formula, case, functional, remark, "segregation energy at the most stable site, relative to a substitutional site in bulk CuAl₂ (negative = favorable segregation) [eV]"
S substituting for Cu at the (112)[1-10] symmetric tilt grain boundary in θ-CuAl2, one solute atom per 0.83 nm², RPBE, not checked against measurements; the solute relaxes over 1 Å off that site, -0.90